Simulation summary

[r²SCAN] La2Pd4GaSn (space group P-3m1): ΔHf = -0.86 eV per atom
[r²SCAN+rVV10] CH7ClCuN2O6 (space group Pnma): ΔHf = -0.51 eV per atom
[r²SCAN] La4InGe2 (space group I-42d, no. 122): ΔHf = -0.78 eV per atom
[r²SCAN] Ba2Au6ZnGa (space group R-3m, no. 166): ΔHf = -0.57 eV per atom
[r²SCAN+rVV10] Ba3La2UP6 (space group C2/m, no. 12): ΔHf = -1.40 eV per atom
[r²SCAN+rVV10] Rb3UPu2S6 (space group C2/m, no. 12): ΔHf = -1.90 eV per atom
[r²SCAN] VPd15Bi4 (space group P4/mmm, no. 123): ΔHf = -0.22 eV per atom
[r²SCAN] Zr3Mn2Al (space group P4/mmm, no. 123): ΔHf = -0.17 eV per atom